Computed values

Crystal & Space group & System & Functional & Remark & Result & observed \\
\hline
Al2InO6Sc & R3 & - & PBE & - & energy relative to the composition-weighted average of ScAlO3 and InAlO3 in their R32 forms 0.054 meV/atom & - \\
MoO8Pb2W & I-4 & - & PBEsol & - & bulk modulus K 75 GPa & - \\
HfGeZrTiO8 & P2 & - & PBE & - & bulk modulus K 175 GPa & - \\
O4SiSn & Pmn2_1 & - & r2SCAN & doubtful: it includes the strain energy of another functional's geometry & ΔH_f -2.25 eV per atom & - \\
N4Ti3Zr & Pm-3m & neutral vacant Zr site, 32-atom cell, from the pure elements & LAK & doubtful: it includes the strain energy of another functional's geometry & formation enthalpy 2.19 eV & - \\
zinc-blende GaN & F-43m & (110) surface, 9.5 Å film & HSE06@PBE & - & electron affinity (EA) 3.85 eV & GaN (P63mc): electron affinity = 4.1 eV \\
B3 OZn & - & - & r2SCAN & - & calculated largest spacing between adjacent energy levels near the Fermi level 1.121 eV; calculated gap between the highest occupied and lowest unoccupied levels 1.121 eV & band gap = 3.27 eV (zinc blende) \\
anti-CdCl2-type Cs2O & - & (11-20) surface, 6.2 Å film & r2SCAN & - & calculated bandgap 1.10 eV & bulk Cs2O (R-3m): band gap = 2.0 eV (approximate) \\